First-principles data

[MACE-MPA-0 (machine-learned potential)] Li5MoNAs2 (space group P4/mmm): mean atomic volume = 13.9 Å^3/atom
[PBEsol] FeIr3Sn4 (space group R3) (remark: not the ground state): total density of states (TDOS) at EF = 0.618 states/eV per atom, electron spin polarization in an energy window around EF = -68.47 %, largest on-site spin moment = 1.667 μB
[MACE-MPA-0 (machine-learned potential)] Pt4GeSi3 (space group Pm), uniaxial ε_[010] = +1%, ε⊥ = 0: energy relative to the unstrained structure = 1.088 meV per atom, uniaxial tensile stress (negative in compression) = 2.197 GPa
[PBEsol] Cu4GaVO8 (space group I-4m2): enthalpy of formation = -1.19 eV atom⁻¹
[MACE-MPA-0 (machine-learned potential)] Pt2VPdGe2Si2 (space group Pm): isotropic shear modulus μ (Hill approximation) = 56.06 GPa, VRH Young's modulus = 149.6 GPa
[optB88-vdW] TaMoS2Te2 (space group P3m1): density of states within about 0.2 eV of the Fermi energy = 0.577 states/eV per atom
[PBE+D3(BJ)] GaAl5P3Sb3 (space group Cm) (remark: doubtful: so small a gap may close between the k-points): calculated band gap = 0.02 eV
[MACE-MPA-0 (machine-learned potential)] Mg2CdSnSe4 (space group Pmm2) (remark: doubtful: it includes the strain energy of another functional's geometry): enthalpy of formation = -0.53 eV atom⁻¹
[r2SCAN] GaP (space group R-3m) (remark: doubtful: it includes the strain energy of another functional's geometry): enthalpy of formation = -0.34 eV atom⁻¹ [experiment: GaP (zincblende, F-43m): formation enthalpy -100.2 kJ/mol (298 K)]
[PBE+U] CrTa2VO8 (space group Cmmm): mean atomic volume = 11.4 Å^3/atom
[HSE06@PBE] GeBi2Te4, freestanding sheet: CBM depth below vacuum = 3.96 eV
[PBEsol] In3NP2 (space group P3m1) (remark: doubtful): single-crystal elastic constant C44 = 27.55 GPa, ν (Hill average) = 0.350, empirically predicted hardness HV = 3.881 GPa, longitudinal acoustic velocity (polycrystalline average) = 4.578 km s⁻¹, transverse wave speed cT in a polycrystalline solid = 2.200 km s⁻¹, θD from elastic constants = 263.2 K